- ScY2Zn3 in P4/mmm: r2SCAN meta-GGA energy of formation -0.40 eV per atom
- C4V4W in I4/m: revTPSS (remark: doubtful: it includes the strain energy of another functional's geometry) energy of formation -0.52 eV per atom
- Cd4Mg2S3Se3 in P3m1: PBEsol+D3(BJ) (remark: doubtful: it includes the strain energy of another functional's geometry) energy of formation -0.81 eV per atom
- C2CsKPd in P3m1: DFT (PBEsol) energy of formation 0.07 eV per atom
- CaO4Sc2 in Fd-3m: r2SCAN meta-GGA energy of formation -3.68 eV per atom
- TiW3 in Pm-3n: r2SCAN meta-GGA energy of formation 0.10 eV per atom
- In3ScSe6 in R3: WC (remark: doubtful: it includes the strain energy of another functional's geometry) energy of formation -0.76 eV per atom
- Br2Cl4HfRb2 in I4/mmm: r2SCAN meta-GGA energy of formation -2.20 eV per atom